Computed values

We ran r2SCAN on V4Hf2Si3C3 (space group C2/c) and found that its heat of formation is -0.7 eV/atom.
We ran r2SCAN on Pd4Au7 (space group P-1) and found that its heat of formation is -0.1 eV/atom.
We ran r2SCAN on Sc2CrNpO8 (space group Cmmm) and found that its heat of formation is -3.1 eV/atom.
When C7H8N2O3S (space group P-1) is calculated with r2SCAN+rVV10, the heat of formation is -0.3 eV/atom.
We ran r2SCAN+U+rVV10 on MnTl3Cl7 (space group P4/mbm) and found that its heat of formation is -1.1 eV/atom.
We ran r2SCAN on Ru3PaBa4O12 (space group Cm) and found that its heat of formation is -2.5 eV/atom.
When GaAgCu (space group C2/m) is calculated with r2SCAN, the heat of formation is 0.0 eV/atom.
We ran r2SCAN on CuSrF4 (space group I4_1/a) and found that its heat of formation is -3.0 eV/atom.